Q: What does r²SCAN give for orthorhombic Li5AlCl8 in Cmmm?
A: The energy above the convex hull is 8 meV per atom, the cohesive energy (E_coh) is 3.56 eV per atom and the mass density is 2.16 g/cc.